First-principles data

B3LYP-D4/C-PCM with no outer waters predicts that [ReO3(H2PO4)(H2O)2] in water (distorted octahedral, singlet, ligand bound by 1 phosphoryl O, protonated at phosphoryl O ×2; ligand, in any protonation state: phosphate) has a Re–O_phosphoryl distance of 2.052 Å, a shortest Re=O bond length of 1.712 Å, a longest Re–O(oxo) distance of 1.717 Å, a shortest Re–OH2 bond length of 2.263 Å and a longest Re–O(aqua) distance of 2.290 Å.